First-principles data

S replacing O near the interface of amorphous HfO2 on a single WS2 layer (3.0 Å deep in the a-HfO2 layer measured from interface 1, bonded to 3 Hf) was studied in r2SCAN+rVV10 (remark: one site in one model; one charge is only metastable; includes a wider rearrangement of the stack; the same calculation in HSE06 missed its lab check), where its trap energy above the valence band of 1L WS2, +1/0 transition equals -0.34 eV.